Computed values

r²SCAN+rVV10//rev-vdW-DF2 gives the reaction cyclo[CH2CH2CH2CH2CH]* → cyclo[CH2CH2CH2CHCH]* + H* on Hf/N-terminated HfN(100) (remark: not checked against measurements) a surface reaction energy ΔE, each adsorbate in its own cell of -0.11 eV.

PBE0-D3(BJ) on r²SCAN+rVV10 geometries gives the reaction Si-O + HCl → Si-Cl + H-O of one molecule with one Si-O bond in a-HfSiO₄ (attack at Si with 4 O nearest neighbors, breaking a typical 1.65 Å bond to O, which has 1 Si and 2 Hf neighbors and bond angles of 95° and 127° with that bond) (remark: the same calculation in r2SCAN+rVV10 missed its lab check on reaction energies; a learned potential made the glass; other bonds change too; the search is unsure in glasses with a metal; the molecule splits at another bond first) a net reaction energy E_rxn (reference: molecule in vacuum and empty glass matrix, negative values favorable) of 1.02 eV.

optB88-vdW//rev-vdW-DF2 gives Al(CH₃)₂* dissociation into Al(CH₃)* and CH₃* on Rh(100) (remark: this method puts whole depositions too far uphill) a surface reaction energy ΔE, each adsorbate in its own cell of -0.71 eV.

r²SCAN+rVV10 predicts that the etch step (*Ge)GeH2(OH) → *GeH + GeH(OH)(g) (GeH(OH) leaving) on hydrogen-terminated germanium (111) with one Ge-H bond per top-layer atom (1.25 nm² surface cell) (remark: this method missed its lab check on desorption) has an energy of reaction to form the isolated products of 1.66 eV.

RPBE//rev-vdW-DF2 gives the reaction H2O* → OH* + H* on Ru(0001) precovered with 3.1 Me-amd per nm² (1.59 nm² cell, Me-amd: N,N'-dimethylacetamidinate) (remark: not checked against measurements) a surface reaction energy ΔE, each adsorbate in its own cell of -0.17 eV.

r²SCAN+rVV10 gives the reaction SnH3* + H* → SnH2* + H2(g) (elimination from an adsorbed fragment; the group's H leaves with the other site's H) at the two atoms of one dimer (Si-SnH3 and Si-H) on otherwise H-terminated Si(001)-(2×1) (2.36 nm² supercell) (remark: not checked against measurements) a reaction energy to the separated products, at the best site found of 1.06 eV.

RPBE//r²SCAN+rVV10 predicts that the etch step *Pd + *Cl → PdCl(g) (the Pd is an adatom, and takes Cl from the terrace) on Pd(111) with 1.0 Cl/nm² on the terrace (1.05 nm² surface cell) (remark: not checked against measurements; its electronic state is in doubt; the open-shell product is less sure) has an overall reaction energy to the desorbed products of 1.84 eV, a desorption energy of the volatile product of 1.81 eV and a negative of the adsorption energy of the gaseous product in its most stable adsorbed form found of 2.05 eV.

HSE06-D3(BJ)//r²SCAN+rVV10 predicts that the reaction GaCl2* + H* → GaCl* + HCl(g) (elimination from an adsorbed fragment; the group's Cl leaves with the other site's H) at two bonded surface atoms (Ga-H and N-GaCl2) on otherwise clean GaN(101̄0) surface (1.32 nm² surface cell) (remark: not checked against measurements; the surface rearranged as it relaxed) has a reaction energy ΔEr to the isolated products of 1.59 eV.